When the Cl–Sb pair (neutral atoms, isolated) (lowest electronic state found, relative to the separate atoms) is calculated with scalar-relativistic MP2 (remark: not checked against measurements), the interaction energy (0.4 Å apart) is 2899.9 eV, the interaction energy (0.45 Å apart) is 2107.5 eV, the interaction energy (0.5 Å apart) is 1576.1 eV, the interaction energy (0.6 Å apart) is 936.6 eV, the interaction energy (0.7 Å apart) is 557.3 eV and the interaction energy (0.8 Å apart) is 341.4 eV.
When the gas-phase dissociative electron attachment e⁻ + Bi(vinyl)2 → Bi(vinyl)⁻ + C2H3 is calculated with CCSD(T)//ωB97X-D3(BJ) (remark: not checked against measurements), the thermochemical threshold energy at 0 K is 0.96 eV.